Relaxed structures from a DFT study of Ta substituting for Al at the coincidence interface of NiAl(110) with O-terminated α-quartz SiO2(0001)

They can include metastable forms and reference structures, such as a clean host or a free molecule. Learned potentials proposed many of the starting structures, and made any amorphous part.

A slab (Al91Ni92O96Si40Ta, net moment 2 μB), relaxed in r2SCAN with the first 54 atoms held:
320
Lattice="8.5906 0 0 0 20.2483 0 0 0 36.5" pbc="T T F"
Si 1.721 12.199 15.049
O 2.204 10.683 15.067
Si 1.805 7.101 15.336
Si 5.924 9.851 15.316
Si 1.688 17.089 15.341
Si 6.051 14.707 15.378
Si 6.151 19.43 15.353
Si 1.35 2.234 15.541
Si 5.831 4.633 15.468
O 5.475 0.411 16.125
O 1.165 8.38 16.137
O 6.087 8.532 16.229
O 5.422 11.062 16.289
O 6.557 13.489 16.318
O 2.344 15.921 16.283
O 1.01 3.581 16.354
O 2.326 6.003 16.386
O 5.229 15.69 16.383
O 0.728 17.831 16.438
O 6.41 18.176 16.367
O 6.87 3.853 16.504
Al 2.36 9.73 16.47
O 1.416 0.973 16.603
O 4.889 5.296 16.65
O 1.46 12.817 16.575
Al 8.49 4.444 17.481
Al 3.287 5 17.531
Al 5.874 12.322 17.498
Al 5.809 16.915 17.548
Al 3.006 16.685 17.829
Al 0.069 16.781 17.811
Al 0.117 0.612 17.944
Al 2.833 0.674 17.907
Al 5.644 0.659 17.853
Al 0.334 8.46 17.875
Al 0.188 12.48 17.932
Al 2.891 12.56 17.924
Ni 1.487 14.754 17.912
Al 5.774 8.43 17.958
Ni 4.417 14.513 18.017
Ni 7.367 14.653 18.017
Al 5.869 4.613 18.116
Ni 4.17 10.477 18.078
Ni 1.561 18.764 18.133
Ni 7.201 18.951 18.122
Ni 7.101 2.482 18.219
Ni 1.925 3.15 18.195
Ni 1.363 6.28 18.234
Ni 4.206 18.799 18.171
Ni 4.3 2.659 18.31
Ni 7.466 6.517 18.319
Ni 7.521 10.481 18.267
Ni 2.962 8.428 18.371
Ni 1.549 10.507 18.466
O 3.619 18.617 6.502
O 4.515 12.816 6.594
O 8.095 16.003 6.606
O 0.292 10.148 6.721
O 0.008 0.394 6.843
O 4.613 2.854 6.846
O 8.557 5.292 6.85
O 4.348 7.269 6.87
O 5.252 11.876 7.678
O 0.923 4.362 7.766
O 5.015 16.924 7.786
O 0.911 19.725 7.816
O 5.273 1.83 7.908
O 0.966 9.303 7.919
Si 7.528 16.323 8.05
Si 3.85 18.122 8.015
O 5.217 6.63 8.068
Si 4.051 12.869 8.143
Si 8.336 10.337 8.233
O 6.294 17.476 8.168
Si 8.287 0.369 8.43
Si 4.067 2.82 8.366
Si 8.297 5.2 8.441
Si 3.971 7.627 8.402
O 2.629 12.287 8.58
O 6.917 9.771 8.678
O 6.963 14.955 8.744
O 2.582 17.401 8.698
O 2.621 2.279 8.757
O 7.056 4.423 9.072
O 2.67 7.04 9.106
O 4.366 9.041 9.065
O 0.116 11.643 9.105
O 4.424 14.1 9.107
O 8.555 17.044 9.09
O 4.404 19.228 9.069
O 7.016 19.919 9.059
O 0.129 1.6 9.385
O 4.447 3.98 9.425
O 0.093 6.423 9.422
Si 5.734 9.573 9.749
Si 1.529 12.128 9.748
Si 5.807 14.618 9.796
Si 1.384 17.335 9.763
Si 5.695 19.638 9.929
Si 1.565 2.074 9.953
Si 5.846 4.386 10.13
Si 1.427 6.998 10.13
O 5.403 10.953 10.512
O 1.347 13.518 10.524
O 1.289 18.725 10.61
O 5.352 0.792 10.682
O 1.102 8.477 10.688
O 5.47 15.913 10.691
O 1.327 3.461 10.762
O 5.669 5.838 10.816
O 6.233 8.461 10.814
O 2.007 10.987 10.791
O 6.306 13.432 10.781
O 1.713 16.15 10.816
O 2.147 0.959 10.963
O 5.999 18.516 11.058
O 6.157 3.275 11.268
O 1.823 5.999 11.357
Si 1.655 9.666 11.636
Si 5.829 12.111 11.556
Si 1.589 14.736 11.551
Si 6.063 7.13 11.69
Si 5.787 17.074 11.747
Si 1.778 19.814 11.689
Si 5.725 1.824 11.849
Si 1.515 4.524 11.953
O 3.014 9.156 12.33
O 2.978 14.537 12.372
O 7.461 6.893 12.469
O 7.064 11.63 12.46
O 4.531 12.421 12.476
O 0.285 14.746 12.535
O 3.07 19.316 12.513
O 7.15 16.767 12.577
O 4.382 2.006 12.743
O 0.518 10.003 12.729
O 4.487 17.105 12.731
O 0.58 20.116 12.729
O 6.929 1.28 12.766
O 0.125 4.592 12.815
O 4.872 7.338 12.763
O 2.749 4.112 12.926
Si 3.886 13.626 13.338
Si 3.948 8.472 13.431
Si 8.174 15.881 13.443
Si 8.122 11.023 13.493
Si 3.876 18.369 13.533
Si 8.121 0.66 13.641
Si 8.047 5.869 13.562
Si 3.683 3.058 13.72
O 0.822 16.733 14.042
O 4.851 9.607 14.132
O 5.102 14.36 14.114
O 5.176 19.108 14.118
O 0.359 12.251 14.18
O 0.23 1.899 14.435
O 0.664 6.548 14.374
O 4.873 3.827 14.5
O 2.901 13.115 14.5
O 6.825 5.527 14.576
O 3.068 7.731 14.57
O 7.354 10.218 14.66
O 7.587 19.859 14.744
O 2.796 2.309 14.84
O 7.402 15.331 14.755
O 2.925 17.975 14.787
Ni 7.178 16.691 19.721
Ni 4.482 12.615 19.767
Ni 7.213 12.614 19.825
Ni 1.524 16.648 19.849
Ni 4.455 16.678 19.778
Ni 7.221 0.533 19.926
Al 0.117 14.621 19.905
Al 2.965 14.636 19.874
Al 5.853 14.646 19.904
Ni 1.517 0.433 19.99
Ni 4.36 0.491 19.993
Al 0.157 2.539 19.962
Ni 7.337 4.527 20.026
Ni 4.3 4.555 20.02
Al 5.811 6.527 20.039
Al 2.989 6.611 20.008
Ni 7.273 8.545 19.994
Al 5.837 10.587 19.977
Ni 1.55 12.592 20.017
Al 0.062 18.697 19.989
Al 5.801 18.741 19.993
Al 5.795 2.544 20.131
Ni 1.558 4.575 20.142
Ni 4.519 8.58 20.126
Al 2.92 18.687 20.059
Al 2.914 2.478 20.178
Al 0.156 6.566 20.218
Ni 1.476 8.591 20.242
Al 0.075 10.594 20.234
Al 3.061 10.555 20.164
Al 5.825 12.632 21.948
Ni 1.54 14.631 21.889
Ni 7.244 14.645 21.934
Ni 4.419 14.65 21.898
Al 0.068 16.654 21.905
Al 2.978 16.654 21.905
Al 5.836 16.67 21.915
Al 0.076 0.472 22.001
Al 5.823 0.473 22.021
Ni 7.281 2.495 22.031
Al 0.074 12.638 22.011
Al 3.017 12.626 21.985
Ni 1.491 18.683 22.016
Ni 4.406 18.677 22.002
Ni 7.243 18.693 22.016
Al 2.949 0.458 22.051
Ni 1.484 2.493 22.087
Ni 4.39 2.495 22.097
Al 0.103 4.524 22.117
Al 2.965 4.529 22.125
Al 5.828 4.518 22.074
Ni 4.409 6.541 22.055
Ni 7.231 6.518 22.094
Ni 1.585 6.557 22.141
Al 2.997 8.566 22.127
Al 5.868 8.557 22.099
Ni 1.565 10.599 22.124
Ni 4.459 10.588 22.097
Ni 7.205 10.618 22.107
Al 0.074 8.566 22.152
Al 2.959 14.642 23.938
Ni 1.54 16.669 23.904
Ni 1.507 0.493 24.041
Ni 7.247 0.464 24.045
Ni 1.555 12.603 24.002
Al 0.111 14.64 23.973
Al 5.824 14.653 23.966
Ni 4.403 16.674 23.976
Ni 7.238 16.664 24.01
Al 0.096 18.691 24.023
Al 2.955 18.701 24.017
Al 5.816 18.686 24.04
Ni 4.41 0.475 24.056
Al 0.084 2.512 24.102
Al 2.952 2.501 24.096
Al 5.842 2.49 24.102
Ni 4.414 4.502 24.136
Al 0.097 6.547 24.13
Al 2.996 6.543 24.145
Al 5.822 6.536 24.137
Ni 4.425 8.56 24.118
Ni 7.261 8.573 24.148
Al 0.093 10.601 24.093
Al 2.984 10.588 24.093
Al 5.837 10.603 24.116
Ni 4.423 12.608 24.054
Ni 7.216 12.629 24.051
Ni 1.528 4.542 24.155
Ni 7.252 4.529 24.16
Ni 1.531 8.57 24.156
Al 0.193 16.64 25.934
Al 0.1 0.481 26.046
Al 2.943 0.481 26.046
Al 0.099 12.643 25.994
Ni 4.302 14.668 25.96
Ni 7.267 14.668 25.977
Al 2.924 16.692 25.963
Ni 4.348 18.71 26.041
Ni 7.293 18.652 26.024
Al 5.842 0.416 26.108
Ni 1.529 2.51 26.103
Ni 4.399 2.476 26.117
Ni 7.259 2.502 26.118
Al 2.975 4.518 26.147
Ni 1.571 6.564 26.128
Ni 7.235 6.554 26.137
Al 2.993 8.591 26.125
Al 5.82 8.584 26.136
Ni 1.506 10.577 26.091
Ni 4.423 10.602 26.071
Ni 7.257 10.625 26.107
Al 2.985 12.577 26.06
Ni 1.632 14.611 26.054
Al 5.782 16.656 26.103
Ni 1.522 18.715 26.057
Al 5.817 4.523 26.181
Al 0.106 4.555 26.188
Ni 4.397 6.554 26.197
Al 0.094 8.543 26.184
Al 5.754 12.711 26.217
Ni 7.473 16.651 27.842
Ni 1.511 12.628 27.925
Ni 7.337 12.633 27.948
Ni 1.534 0.486 27.979
Ni 4.345 0.483 28.014
Ni 7.32 0.523 28.019
Ni 5.762 14.725 27.97
Ni 4.181 16.727 27.974
Ni 5.847 18.557 28.008
Ni 1.575 4.498 28.069
Ni 0.117 6.487 28.102
Ni 1.582 8.65 28.074
Ni 4.383 8.674 28.064
Ni 7.229 8.666 28.09
Al 0.111 14.589 28.066
Ta 3.129 14.567 28.141
Ni 1.564 16.633 28.059
Al 0.059 18.766 28.106
Al 0.121 2.505 28.225
Al 2.964 2.497 28.232
Al 5.819 2.466 28.161
Ni 7.244 4.503 28.156
Ni 4.363 4.58 28.166
Al 5.897 6.659 28.227
Al 0.107 10.657 28.211
Al 2.97 10.699 28.166
Al 5.831 10.668 28.163
Al 2.965 18.742 28.18
Al 2.882 6.595 28.27
Al 5.896 16.631 29.567
Al 5.849 20.066 29.695
Al 0.111 8.024 29.778
Al 0.023 16.637 29.941
Al 5.819 4.55 30.001

A slab (Al91Ni92O96Si40Ta, net moment 1.9 μB), relaxed in r2SCAN with the first 54 atoms held:
320
Lattice="8.5906 0 0 0 20.2483 0 0 0 36.5" pbc="T T F"
Si 1.721 12.199 15.049
O 2.204 10.683 15.067
Si 1.805 7.101 15.336
Si 5.924 9.851 15.316
Si 1.688 17.089 15.341
Si 6.051 14.707 15.378
Si 6.151 19.43 15.353
Si 1.35 2.234 15.541
Si 5.831 4.633 15.468
O 5.475 0.411 16.125
O 1.165 8.38 16.137
O 6.087 8.532 16.229
O 5.422 11.062 16.289
O 6.557 13.489 16.318
O 2.344 15.921 16.283
O 1.01 3.581 16.354
O 2.326 6.003 16.386
O 5.229 15.69 16.383
O 0.728 17.831 16.438
O 6.41 18.176 16.367
O 6.87 3.853 16.504
Al 2.36 9.73 16.47
O 1.416 0.973 16.603
O 4.889 5.296 16.65
O 1.46 12.817 16.575
Al 8.49 4.444 17.481
Al 3.287 5 17.531
Al 5.874 12.322 17.498
Al 5.809 16.915 17.548
Al 3.006 16.685 17.829
Al 0.069 16.781 17.811
Al 0.117 0.612 17.944
Al 2.833 0.674 17.907
Al 5.644 0.659 17.853
Al 0.334 8.46 17.875
Al 0.188 12.48 17.932
Al 2.891 12.56 17.924
Ni 1.487 14.754 17.912
Al 5.774 8.43 17.958
Ni 4.417 14.513 18.017
Ni 7.367 14.653 18.017
Al 5.869 4.613 18.116
Ni 4.17 10.477 18.078
Ni 1.561 18.764 18.133
Ni 7.201 18.951 18.122
Ni 7.101 2.482 18.219
Ni 1.925 3.15 18.195
Ni 1.363 6.28 18.234
Ni 4.206 18.799 18.171
Ni 4.3 2.659 18.31
Ni 7.466 6.517 18.319
Ni 7.521 10.481 18.267
Ni 2.962 8.428 18.371
Ni 1.549 10.507 18.466
O 3.617 18.618 6.504
O 4.515 12.816 6.594
O 8.094 16.006 6.606
O 0.292 10.146 6.722
O 0.007 0.4 6.841
O 4.614 2.853 6.846
O 8.556 5.291 6.85
O 4.347 7.271 6.869
O 5.252 11.875 7.679
O 0.922 4.362 7.766
O 5.013 16.924 7.786
O 0.908 19.727 7.811
O 5.272 1.829 7.909
O 0.966 9.303 7.921
Si 7.527 16.323 8.049
Si 3.848 18.122 8.016
O 5.216 6.63 8.068
Si 4.05 12.869 8.143
Si 8.336 10.336 8.233
O 6.292 17.476 8.17
Si 8.285 0.371 8.427
Si 4.066 2.819 8.366
Si 8.296 5.2 8.441
Si 3.97 7.628 8.401
O 2.629 12.287 8.579
O 6.916 9.771 8.678
O 6.962 14.954 8.742
O 2.58 17.401 8.699
O 2.62 2.279 8.757
O 7.056 4.422 9.072
O 2.668 7.041 9.104
O 4.365 9.041 9.066
O 0.115 11.643 9.105
O 4.423 14.099 9.107
O 8.553 17.044 9.09
O 4.402 19.227 9.071
O 7.014 19.921 9.055
O 0.128 1.6 9.385
O 4.447 3.979 9.425
O 0.092 6.423 9.422
Si 5.734 9.573 9.749
Si 1.529 12.128 9.748
Si 5.808 14.618 9.795
Si 1.382 17.335 9.764
Si 5.695 19.638 9.928
Si 1.564 2.074 9.953
Si 5.845 4.386 10.131
Si 1.426 6.998 10.13
O 5.404 10.953 10.513
O 1.347 13.518 10.525
O 1.288 18.725 10.61
O 5.352 0.792 10.682
O 1.101 8.476 10.689
O 5.471 15.913 10.69
O 1.327 3.461 10.762
O 5.669 5.838 10.816
O 6.233 8.461 10.814
O 2.006 10.986 10.79
O 6.307 13.432 10.78
O 1.712 16.149 10.816
O 2.146 0.959 10.963
O 6.001 18.515 11.056
O 6.157 3.274 11.269
O 1.823 5.998 11.356
Si 1.654 9.666 11.636
Si 5.829 12.111 11.555
Si 1.588 14.736 11.552
Si 6.063 7.129 11.69
Si 5.788 17.075 11.746
Si 1.777 19.814 11.689
Si 5.725 1.823 11.849
Si 1.515 4.524 11.953
O 3.014 9.156 12.33
O 2.977 14.537 12.372
O 7.461 6.893 12.469
O 7.064 11.631 12.46
O 4.531 12.422 12.475
O 0.285 14.746 12.535
O 3.07 19.316 12.512
O 7.151 16.767 12.577
O 4.381 2.006 12.743
O 0.517 10.003 12.729
O 4.488 17.106 12.729
O 0.581 20.116 12.73
O 6.929 1.28 12.767
O 0.125 4.592 12.814
O 4.872 7.338 12.764
O 2.749 4.112 12.925
Si 3.886 13.626 13.338
Si 3.948 8.472 13.431
Si 8.174 15.881 13.443
Si 8.122 11.024 13.493
Si 3.876 18.369 13.533
Si 8.121 0.66 13.641
Si 8.047 5.869 13.561
Si 3.683 3.058 13.719
O 0.822 16.733 14.042
O 4.851 9.607 14.132
O 5.101 14.361 14.113
O 5.176 19.108 14.118
O 0.359 12.251 14.18
O 0.23 1.9 14.435
O 0.665 6.548 14.373
O 4.873 3.827 14.499
O 2.901 13.115 14.5
O 6.825 5.526 14.576
O 3.068 7.732 14.57
O 7.354 10.218 14.66
O 7.588 19.859 14.745
O 2.796 2.309 14.84
O 7.402 15.331 14.755
O 2.925 17.974 14.787
Ni 7.176 16.689 19.72
Ni 4.48 12.613 19.771
Ni 7.211 12.613 19.823
Ni 1.525 16.65 19.849
Ni 4.454 16.679 19.778
Ni 7.221 0.533 19.926
Al 0.119 14.62 19.901
Al 2.965 14.636 19.871
Al 5.851 14.643 19.9
Ni 1.516 0.437 19.987
Ni 4.359 0.492 19.99
Al 0.157 2.541 19.962
Ni 7.336 4.531 20.03
Ni 4.3 4.554 20.018
Al 5.812 6.529 20.04
Al 2.99 6.611 20.007
Ni 7.274 8.547 19.994
Al 5.836 10.586 19.983
Ni 1.554 12.591 20.018
Al 0.061 18.698 19.987
Al 5.802 18.743 19.992
Al 5.795 2.545 20.13
Ni 1.558 4.578 20.141
Ni 4.518 8.578 20.126
Al 2.92 18.689 20.058
Al 2.914 2.479 20.177
Al 0.156 6.568 20.218
Ni 1.476 8.592 20.244
Al 0.076 10.595 20.237
Al 3.062 10.555 20.169
Ni 1.546 14.636 21.884
Ni 7.241 14.645 21.919
Ni 4.418 14.654 21.893
Al 0.067 16.654 21.898
Al 2.981 16.654 21.904
Al 5.833 16.673 21.909
Al 0.077 0.473 22.001
Al 2.945 0.459 22.049
Al 5.824 0.475 22.019
Ni 7.282 2.5 22.03
Al 0.078 12.641 22.007
Al 3.019 12.631 21.993
Al 5.823 12.633 21.953
Ni 1.488 18.675 22.014
Ni 4.405 18.683 21.998
Ni 7.244 18.692 22.016
Ni 1.484 2.495 22.086
Ni 4.388 2.495 22.092
Al 0.105 4.526 22.119
Al 2.966 4.529 22.124
Al 5.826 4.519 22.072
Ni 4.408 6.54 22.053
Ni 7.233 6.521 22.099
Ni 1.588 6.553 22.136
Al 2.996 8.57 22.13
Al 5.867 8.562 22.102
Ni 1.568 10.608 22.136
Ni 4.456 10.593 22.117
Ni 7.207 10.62 22.113
Al 0.078 8.567 22.155
Al 0.104 14.645 23.949
Al 2.972 14.645 23.942
Ni 1.54 16.66 23.904
Ni 1.506 0.491 24.046
Ni 7.252 0.47 24.045
Ni 1.552 12.614 24.015
Ni 7.23 12.631 24.037
Al 5.822 14.656 23.955
Ni 4.406 16.683 23.975
Ni 7.231 16.672 23.997
Al 0.096 18.694 24.02
Al 2.947 18.7 24.006
Al 5.819 18.695 24.032
Ni 4.405 0.475 24.051
Al 0.086 2.515 24.101
Al 2.953 2.501 24.096
Al 5.84 2.49 24.099
Ni 4.415 4.506 24.136
Al 0.103 6.547 24.14
Al 2.995 6.545 24.143
Al 5.82 6.539 24.135
Ni 4.42 8.575 24.122
Ni 7.267 8.564 24.141
Al 0.096 10.601 24.108
Al 2.982 10.602 24.111
Al 5.843 10.609 24.133
Ni 4.421 12.623 24.082
Ni 1.536 4.542 24.153
Ni 7.246 4.53 24.156
Ni 1.532 8.574 24.156
Ni 7.274 14.678 25.946
Al 0.179 16.656 25.922
Al 2.948 0.483 26.047
Al 0.092 12.646 26.006
Ni 1.562 14.624 25.969
Ni 4.363 14.685 25.954
Al 2.914 16.678 25.958
Ni 4.328 18.695 26.009
Ni 7.301 18.66 26.023
Al 5.832 0.41 26.096
Al 0.102 0.48 26.053
Ni 1.525 2.507 26.106
Ni 4.401 2.476 26.116
Ni 7.26 2.494 26.114
Ni 1.593 6.561 26.141
Ni 7.219 6.556 26.142
Al 2.991 8.598 26.118
Al 5.82 8.592 26.123
Ni 4.414 10.614 26.104
Al 2.998 12.619 26.095
Al 5.786 16.671 26.09
Ni 1.53 18.718 26.057
Al 2.976 4.508 26.152
Al 5.82 4.515 26.184
Al 0.103 4.558 26.173
Ni 4.396 6.555 26.196
Al 0.103 8.53 26.208
Ni 1.482 10.599 26.154
Ni 7.304 10.607 26.151
Al 5.784 12.702 26.186
Ni 1.503 12.659 27.93
Ni 4.182 16.624 27.944
Ni 7.462 16.66 27.851
Ni 1.555 0.464 27.982
Ni 4.355 0.47 28.018
Ni 7.288 0.494 28.015
Ni 7.321 12.646 27.968
Ni 5.857 14.784 27.959
Ni 1.491 16.695 28.029
Ni 5.797 18.543 27.956
Ni 1.54 4.48 28.068
Ni 0.117 6.503 28.111
Ni 1.64 8.606 28.09
Ni 4.388 8.633 28.053
Ni 7.178 8.626 28.092
Al 0.086 14.601 28.058
Al 2.997 14.606 28.078
Al 0.064 18.773 28.101
Al 0.116 2.465 28.225
Al 2.96 2.482 28.231
Al 5.825 2.452 28.158
Ni 4.369 4.538 28.168
Ni 7.281 4.489 28.158
Al 5.881 6.602 28.225
Al 2.981 10.682 28.188
Al 5.822 10.664 28.193
Al 3.013 18.696 28.167
Al 2.898 6.533 28.28
Ta 0.106 10.649 28.298
Al 5.869 16.745 29.572
Al 5.848 19.983 29.7
Al 0.106 8.066 29.781
Al 5.841 4.519 29.996
Al 8.589 16.692 29.952
